DFT results

We ran harmonic transition-state theory on r2SCAN+rVV10//rev-vdW-DF2 on the reaction SiH2N(CH3)2* → SiHN(CH3)2* + H* on Si-terminated C54-TiSi2(111) (remark: the same calculation in rev-vdW-DF2 missed its lab check on barriers) and found that its log10 of the forward rate coefficient in s⁻¹ at 200 °C is 6.3, its log10 of the forward rate coefficient in s⁻¹ at 300 °C is 7.5, its log10 of the forward rate coefficient in s⁻¹ at 400 °C is 8.3 and its base-10 logarithm of the per-site reverse rate constant in s⁻¹ at 300 °C and unit coverages is 7.3.
When the first intermediate in the aqueous cleavage of the Si-O bond of Si(OH)3-OHf(OH)3 (a cluster model of a silicate of Hf) by OH⁻ (3 further explicit waters, etchant at 1 mol/L, associative path; at this point: adduct) is calculated with B3LYP-D4/C-PCM, the Si–O_LG distance (LG: leaving group) is 1.717 Å.
We ran transition-state theory on HSE06-D3(BJ)//r2SCAN+rVV10 with a ωB97M-V cluster correction on the etch step (*Si)2Si(OH)2 + H2O(g) + NH3(g) → (*Si)Si(OH)3 + *SiH + NH3(g) (H2O breaking the Si-Si back bond, with NH3 as the proton's relay; once the site has reacted with 1 H2O) on Si(111) capped by a monolayer of H, one on each topmost Si (periodic surface cell, 1.15 nm² in area) (remark: r2SCAN+rVV10 missed its lab check on barriers; a higher saddle may lie on the way) and found that its log10 of the rate coefficient in s⁻¹ for crossing the activation barrier from the adsorbed state, 25 °C is -6.7, its log10 of the rate coefficient in s⁻¹ for crossing the activation barrier from the adsorbed state, 250 °C is 1.2 and its log10 of the rate coefficient in s⁻¹ for crossing the activation barrier from the adsorbed state, 600 °C is 5.5.
When a Cl atom (bonded to Ga of the surface) of the adsorbed product of the step MoO2Cl2 → MoO2Cl* + Cl* on clean (110)-oriented GaAs surface (adsorbate coverage of 0.74 per nm²) is calculated with PBEsol ΔSCF on r2SCAN+rVV10 geometries (remark: not checked against measurements; the product may have lower forms), the ΔBE(Cl 2p3/2) vs. Cl bonded to Mo in MoO2Cl2(g) is -3.62 eV.
We ran r2SCAN+rVV10 on Hf0.5Zr0.5O2:Ce (Pca2₁, Ce on 6.25% of cation sites) ((111)-oriented film at +1% epitaxial strain, biaxial, one Hf15Zr15Ce2O64 special quasirandom structure, uniform switching in which polar layers become spacers and vice versa) and found that its mean anion displacement relative to the cations is 0.542 Å and its path-averaged Z* per anion is -1.95 e.
We ran DLPNO-CCSD(T)/CBS//B3LYP-D4 plus ωB97M-V/SMD solvation with no outer waters and a literature proton hydration energy on the aqueous equilibrium [GeCl3(OH)3]²⁻ + Cl⁻ + H⁺ ⇌ [GeCl4(OH)2]²⁻ + H2O (remark: not checked against measurements, and ωB97M-V/SMD's mean absolute error on binding constants is 8.1 log units) and found that its log_10 K (25 °C) is 8.4.
We ran r2SCAN+rVV10 on the reaction O-H* + HfCp(NMe2)3 → O-Hf(C5H5)(NMe2)2* + HNMe2 (HfCp(NMe2)3 = (cyclopentadienyl)tris(dimethylamido)hafnium) at a full inhibitor layer of butanethiol (bound by BuSH + OH* → C4H9S* + H2O; 3.3 per nm²) on a-HfO2 (6.7 OH/nm²) (1.19 nm² of surface per supercell) (remark: one patch of a glass that a learned potential made) and found that its reacting H-N distance at the transition state is 1.22 Å, its reacting Hf-O distance at the transition state is 4.02 Å, its reacting O-H distance at the transition state is 1.28 Å and its reacting Hf-N distance at the transition state is 2.20 Å.
We ran PBE0-D3(BJ)//ωB97X-D3(BJ) on gaseous nPrOH (name: 1-propanol) and found that its IP_vert is 10.31 eV and its IP_ad is 9.61 eV.
When subsurface interstitial B under the Ru(0001) surface (1.7 B atoms/nm², most stable site 2.15 to 4.3 Å deep) is calculated with rev-vdW-DF2, the wavenumber ν̃ of the lowest of three localised boron vibrations in a static lattice is 646 1/cm, the B local vibrational mode (LVM) frequency, middle of three, host frozen is 699 1/cm and the B vibrational frequency (highest of three modes, frozen lattice) is 700 1/cm.
We ran RPBE//rev-vdW-DF2 on the reaction Co(cyclo[C(CHCH3)CHCHCHCH])(EtCp)* → Co(EtCp)* + cyclo[C(CHCH3)CHCHCHCH]* on Al/Co-terminated CoAl(110) (remark: no saddle, as the path falls straight to the products; the top lies below the separated reactants or products) and found that its maximum energy along the proposed reaction path, relative to the adsorbed reactant is -0.47 eV.
When an O atom (neighbours Ga at 1.89 Å (which has 4 O), In at 2.07 Å (5 O), In at 2.26 Å (4 O); 3.91 Å from the defect) at an O vacancy holding one H (charge 0; as H on metal; the missing O was bonded to 2 In and 2 Zn; nearest metals In at 2.1 Å, Zn at 2.4 Å, In at 2.4 Å, Zn at 2.6 Å and Ga at 4.1 Å) in low-density a-InGaZnO4 (ρ = 5.24 g/cm³) is calculated with DFT-r2SCAN (remark: not checked against measurements; a learned potential made the glass; this form is never the stable one in HSE06), the ¹⁷O Fermi contact term is -64.0 MHz, the smallest-magnitude principal value of the ¹⁷O hyperfine tensor is -52.6 MHz, the principal ¹⁷O HFCC (middle in magnitude) is -52.9 MHz and the largest-magnitude principal value of the ¹⁷O hyperfine tensor is -86.6 MHz.
When tetragonal (P42/nmc) HfO2 with In on 6.25% of the cation sites and compensating vacancies on 1.56% of the O sites (clamped to the polar phase's (111) plane at -2% biaxial strain, in its own lowest orientation, one quasi-random Hf30In2O63 cell) is calculated with DFT-PBEsol (remark: the same calculation in r2SCAN+rVV10 missed its lab check; the tetragonal cell is distorted, and is tetragonal only on average), the ⟨ε^S⟩, static relative permittivity is 22.6, the static κ normal to the film at fixed strain, fourfold axis about 55° off the film normal is 18.0, the minimum principal static dielectric constant (clamped, constant strain) is 16.7, the intermediate principal value of the clamped static dielectric tensor is 20.1 and the maximum principal value of the clamped static dielectric tensor (constant strain) is 31.0.
When InP (F-43m) with Mg replacing 1.56% of the In atoms (3.1×10²⁰ cm⁻³) (periodically arranged neutral impurities, cell dimensions from r2SCAN+rVV10 for the undoped crystal, no spin-orbit interaction) is calculated with LAK on r2SCAN geometries (remark: the same calculation in HSE06 missed its lab check), the computed change in Eg on adding as many holes to the undoped host in jellium is 0.005 eV, the shift of the absorption edge to higher energy in the dopant-free host with the same number of holes in jellium is 0.213 eV, the optical effective mass for the same hole doping modelled by a uniform neutralising background instead of dopants is 0.539 m₀ and the ħω_p (unscreened, undoped host with jellium background, equal hole density) is 0.886 eV.
When the gas-phase reaction GeH3Ph → GeH3 + Ph is calculated with a collision-limit estimate on CCSD(T)//PBE0-D3(BJ) (remark: not checked against measurements), the log10(k∞,max/s⁻¹) at 200 °C is -22.5, the log10(k∞,max/s⁻¹) at 300 °C is -15.4 and the log10(k∞,max/s⁻¹) at 400 °C is -10.5.
We ran harmonic transition-state theory on optB88-vdW//rev-vdW-DF2 on the reaction iPr-amd* → CH3CH(CH2)NC(CH3)NCH(CH3)CH3* + H* on Co/Si-terminated CoSi(100) (iPr-amd: N,N'-diisopropylacetamidinate) (remark: the same calculation in rev-vdW-DF2 missed its lab check on barriers) and found that its log10 of the forward rate coefficient in s⁻¹ at 200 °C is 6.3, its log10 of the forward rate coefficient in s⁻¹ at 300 °C is 7.3, its log10 of the forward rate coefficient in s⁻¹ at 400 °C is 8.0 and its base-10 logarithm of the per-site reverse rate constant in s⁻¹ at 300 °C and unit coverages is 7.7.
When a two-atom system of uncharged N and P in free space (lowest-energy electronic solution found, classical scattering integral over the repulsive part of the pair potential, energy as ECM) is calculated with scalar-relativistic PBE0 (remark: not checked against measurements), the diffusion cross-section Q⁽¹⁾ at E = 100 eV is 2.01 Å², the diffusion cross-section Q⁽¹⁾ at E = 300 eV is 1.04 Å², the diffusion cross-section Q⁽¹⁾ at E = 1000 eV is 0.428 Å² and the diffusion cross-section Q⁽¹⁾ at E = 3000 eV is 0.165 Å².
When the gas-phase dissociative electron attachment e⁻ + Cu(NEt2) → Cu⁻ + NEt2 is calculated with B2GP-PLYP-D3(BJ)//ωB97X-D3(BJ) (remark: not checked against measurements), the reaction threshold energy from thermochemistry at 0 K is 0.97 eV.
When an O atom (bonded to 3 Ga; 2.57 Å from the defect) at an O vacancy holding one H (charge -1; as H on metal; the missing O was bonded to 3 Ga; nearest metals Ga at 1.6 Å, Ga at 1.9 Å, Ga at 2.4 Å, Ga at 3.2 Å and Ga at 3.5 Å) in amorphous-phase Ga2O3 is calculated with LAK on r2SCAN geometries (remark: such values missed their lab check; a learned potential made the glass; metals trap two of the electrons, and in HSE06 such forms are almost never as stable as charge +1), the ¹⁷O quadrupole coupling C_Q (eQV_zz/h) is 4.45 MHz.
When an O atom (neighbours Zn at 2.00 Å (which has 5 O), In at 2.10 Å (4 O), In at 2.30 Å (5 O), In at 2.31 Å (5 O); 2.6 Å from the defect) at an O vacancy (charge 0; the missing O was bonded to 1 In, 1 Ga and 1 Zn; nearest metals Ga at 1.6 Å, Zn at 1.7 Å, In at 2.3 Å, In at 3.0 Å and Zn at 3.1 Å) in amorphous In-Ga-Zn oxide (In:Ga:Zn = 4:2:3) is calculated with r2SCAN with a full core hole (remark: such values missed their lab check; a learned potential made the glass), the defect-induced shift of the same atom's O K-edge onset is -0.63 eV and the ΔE_centroid (O K-edge XAS, relative to the same atom without the defect) is -0.16 eV.
We ran ωB97M-V/SMD//B3LYP-D4 with no outer waters on the aqueous conversion of [Ce(H3SiO4)(H2O)7]²⁺ (dodecahedral, doublet, ligand bound by 1 O, protonated at O ×3) to [Ce(H3SiO4)(H2O)6]²⁺ (capped trigonal prismatic, doublet, ligand bound by 1 O, protonated at O ×3) (balanced by liquid water; ligand, in any protonation state: silicate) (remark: not checked against measurements) and found that its standard-state Gibbs free energy change (25 °C) is 7.7 kJ/mol.
When a single water molecule introduced into a-In2O3 (remaining whole or reacting to form two -OH groups) (at a site beside a void where it rests at charge 0 as two hydroxyls, with O bonded to In at 2.19 Å, In at 2.20 Å, In at 2.62 Å, and O bonded to In at 2.21 Å, In at 2.23 Å, Fermi level at the conduction band minimum, against water vapour) is calculated with DFT-HSE06 (remark: a learned potential made the glass; not checked against measurements, and a related check on crystals missed; without dispersion; one site in one model), the formation energy in charge state 0 is -0.90 eV.
We ran ωB97M-V//ωB97X-D3(BJ) on the electron-attachment-induced cleavage of vapor-phase SiH2F2 into neutral SiHF2 and the atomic hydrogen anion (remark: not checked against measurements) and found that its reaction threshold energy from thermochemistry at 0 K is 3.33 eV.
We ran r2SCAN+rVV10 on a C atom (bonded to 3 H and O; one of 4 alike) of intact adsorbed Hf(OMe)4 on a-Al2O3 (7.2 OH/nm²) (adsorbate coverage of 0.90 per nm²) (remark: one small patch, and a learned potential made the glass; the surface is metastable, as it has a lower form; partly dissociated, with a bond stretched by over 18%; a bond of the surface opens) and found that its carbon–hydrogen bond length is 1.10 Å, its carbon–oxygen bond length is 1.40 Å and its height h above the top non-H atom of the adsorbate-free slab is 3.1 Å.
We ran ωB97M-V//ωB97X-D3(BJ) on gaseous RuI4 (name: ruthenium tetraiodide) (remark: not checked against measurements; probably a little low, as the bonds to iodine come out too short) and found that its EA (vertical) is 3.28 eV.
We ran HSE06+rVV10 on r2SCAN+rVV10 geometries on one Cr atom on free-standing pristine graphene, at 6% biaxial tension (remark: not checked against measurements; assumes that the spin changes freely) and found that its trans-sheet penetration energy barrier measured from the as-landed position is 3.47 eV.
We ran ωB97X-D3(BJ) on gaseous RhCp(CO)(NMe3) (name: carbonyl(cyclopentadienyl)(trimethylamine)rhodium) and found that its vibrational zero-point energy is 5.921 eV.
When butanethiol adsorbed on clean Cu(110) (1.08 nm² of surface per supercell) is calculated with r2SCAN+rVV10, the minimum interatomic distance between S of the adsorbed molecule and Cu of the substrate surface is 2.25 Å and the adsorbate net charge from Bader analysis is -0.01 e.
When one Sn atom on free-standing graphene with a divacancy whose 4 rim atoms are replaced by N and O in turn is calculated with rev-vdW-DF2 on r2SCAN+rVV10 geometries (remark: the same calculation in r2SCAN+rVV10 missed its lab check), the depth of the deepest binding site below the free-atom energy (positive if bound) is 2.59 eV, the transition-state energy for penetration relative to the free atom is -0.35 eV, the energy at the most stable site relative to an adatom on the pristine sheet is -2.12 eV and the transition-state energy for passing through the sheet, relative to an adatom on the pristine sheet is 0.12 eV.
We ran r2SCAN with HSE06 band edges on F replacing O (F_O) in Pb2ZrTiO6 (R3m, #160) (occupying the 9b position, with site-to-neighbor distances to 1 Ti and 1 Zr averaging 2.05 Å) (remark: a further charge may be stable; this method missed its lab check) and found that its highest stable charge state is 1 e and its lowest stable charge state is 0.00 e.
When perovskite (SrTiO3)_4 containing 1 Sr-site La and 1 Ti-site Al (lowest arrangement found, (001) film clamped to the lattice of LaNiO3, space group P2, pseudocubic axes a ≤ b, single domain at 0 K and fixed strain) is calculated with DFT (LDA) (remark: the same calculation in r2SCAN+rVV10 missed its lab check; for one orientation of the dopants; r2SCAN+rVV10 missed a lab check of how strain shifts anatase's soft mode; omits the quantum motion that keeps real SrTiO3 non-polar), the field-induced polarization perpendicular to the film at 1 MV/cm, for the softer field polarity is 5.57 μC/cm2 and the energy-storage density W at 1 MV/cm normal to the film in the softer sense is 2.76 J/cm³.
When the F–P complex (F_C–P_Si) in 4H-SiC (P63mc, #186) (4H polytype, charge +1, spin 1/2, on the hexagonal site of Si and the quasi-cubic site of C, about C1 symmetry, nucleus: Si with 4 C at 1.88 to 1.91 Å, 3.09 Å from the atom with the most spin) is calculated with DD-PBE0 on HSE06 geometries, the site spin magnetisation (Voronoi-cell integration) is 0.012 electrons.
When the Mo interstitial (Mo_i) in trigonal YOF is calculated with G0W0 from r2SCAN + r2SCAN relaxation energies (remark: a lower state may be missing; less sure for a partly filled d or f shell; the host's gap may be too narrow; not converged with the cell's size; not checked against measurements), the transition level ε(2+/+) measured from the VBM is 4.35 eV and the transition level ε(+/0) measured from the VBM is 5.88 eV.